Computed values

Q: What does r2SCAN give for LiSrAs (lithium strontium arsenide) [Pnma]?
A: The clamped-ion permittivity ε_∞ computed with the r2SCAN functional is 7.64.

Q: What does r2SCAN+U give for Li2NiAlO4 (lithium nickel aluminum oxide) [C2/c]?
A: The site magnetic moment (max.) is 0.99 μB, the J_s is 0.00 T and the energy of the lowest non-ferromagnetic order relative to the ferromagnetic state is -5 meV per magnetic atom.